Relaxed structures from a DFT study of the reaction chd* → cyclo[CH2CHCHCHCHCH]* + H* on Mo(110) precovered with 3.6 N(CH3)2 per nm²

They can include metastable forms and reference structures, such as a clean host or a free molecule. Learned potentials proposed many of the starting structures, and made any amorphous part.

A slab (C8H24Mo64N4), relaxed in rev-vdW-DF2 with the first 32 atoms held:
100
Lattice="10.9074 0 0 -3.6358 10.2836 0 0 0 25" pbc="T T F"
Mo 0 0 6
Mo 2.727 0 6
Mo 5.454 0 6
Mo 8.181 0 6
Mo -0.909 2.571 6
Mo 1.818 2.571 6
Mo 4.545 2.571 6
Mo 7.272 2.571 6
Mo -1.818 5.142 6
Mo 0.909 5.142 6
Mo 3.636 5.142 6
Mo 6.363 5.142 6
Mo -2.727 7.713 6
Mo 0 7.713 6
Mo 2.727 7.713 6
Mo 5.454 7.713 6
Mo 0.909 1.285 8.226
Mo 3.636 1.285 8.226
Mo 6.363 1.285 8.226
Mo 9.089 1.285 8.226
Mo 0 3.856 8.226
Mo 2.727 3.856 8.226
Mo 5.454 3.856 8.226
Mo 8.181 3.856 8.226
Mo -0.909 6.427 8.226
Mo 1.818 6.427 8.226
Mo 4.545 6.427 8.226
Mo 7.272 6.427 8.226
Mo -1.818 8.998 8.226
Mo 0.909 8.998 8.226
Mo 3.636 8.998 8.226
Mo 6.363 8.998 8.226
Mo 0.016 0.006 10.43
Mo 4.534 2.566 10.45
Mo -0.895 10.28 10.448
Mo 4.571 10.273 10.445
Mo -0.918 2.594 10.466
Mo 1.819 2.574 10.462
Mo 7.259 2.586 10.476
Mo 0.897 5.139 10.458
Mo 3.646 5.135 10.451
Mo 6.363 5.133 10.457
Mo 9.083 5.154 10.47
Mo 0.003 7.719 10.456
Mo 2.709 7.721 10.479
Mo 5.444 7.727 10.494
Mo 8.179 7.71 10.476
Mo 1.846 10.252 10.484
Mo 6.373 1.247 12.548
Mo 9.127 1.274 12.55
Mo 4.613 6.381 12.548
Mo 0.924 1.299 12.575
Mo 3.634 1.3 12.585
Mo 2.757 3.827 12.592
Mo -0.06 3.855 12.598
Mo 1.8 6.395 12.554
Mo -1.824 9.052 12.559
Mo 8.115 3.801 12.685
Mo 5.425 3.886 12.687
Mo -0.902 6.395 12.659
Mo 7.354 6.489 12.689
Mo 0.906 9.009 12.674
Mo 6.323 8.976 12.664
Mo 3.6 9.056 12.892
N 6.665 3.693 14.463
N -2.065 6.678 14.471
N 2.018 8.684 14.508
N 5.166 9.104 14.505
H 6.879 1.552 14.635
H 2.414 6.539 14.577
H -2.4 8.83 14.58
H 9.087 0.956 14.759
H 4.81 7.049 14.94
H 6.555 5.736 15.045
H 5.125 0.366 15.106
H 9.041 4.644 15.102
C 6.657 2.459 15.246
C 1.965 7.379 15.177
C -2.013 7.96 15.18
C 9.049 0.005 15.337
C 6.311 4.742 15.439
C 5.157 7.972 15.437
C -1.695 5.662 15.483
H 0.936 7.117 15.475
H -1.001 8.194 15.555
C 1.695 9.672 15.554
H 5.229 4.71 15.674
H 5.688 2.316 15.758
H -0.625 5.741 15.753
H 6.163 7.771 15.853
H 6.388 10.207 15.855
H 7.461 2.473 16.012
H 8.259 0.137 16.102
H 2.588 7.364 16.092
H -2.699 7.96 16.054
H 0.79 9.366 16.113
H 4.483 8.178 16.291
H 2.521 9.765 16.287
H 6.861 4.589 16.387
H 8.628 5.81 16.41
